Simulation summary

SnAlInO<sub>5</sub> (space group #55) by r2SCAN+rVV10 -> ΔH<sub>f</sub> -2.19 eV atom⁻¹